Simulation summary

Within RPBE, the coincidence interface of C54 TiSi2(001) with Ru(0001) (matched at 1:3 surface cells, rotated by 29.9°, Ru strained by 2% and 1.4%, with a the shortest axis and c the longest) (remark: not checked against measurements; an idealized interface) is found to have a cleavage work within the TiSi2 film or substrate, leaving its interfacial layer attached of 2.95 J m⁻².